DFT results

transition-state theory on r2SCAN+rVV10 with PBEsol's prefactor gives one adsorbed Cu atom at a step along the close-packed direction of Cu(100) with an alternating Cu–Co edge (remark: this method missed its lab check on barriers; the added element's arrangement is assumed; the prefactor is assumed, and may be tenfold off) a single-path rate of adatom descent at the step via atomic exchange at 25 °C of 45000 s⁻¹, a single-path rate of adatom descent at the step via atomic exchange at 100 °C of 1.8e+06 s⁻¹, a single-path rate of adatom descent at the step via atomic exchange at 250 °C of 1.1e+08 s⁻¹ and a single-path rate of adatom descent at the step via atomic exchange at 400 °C of 1.2e+09 s⁻¹.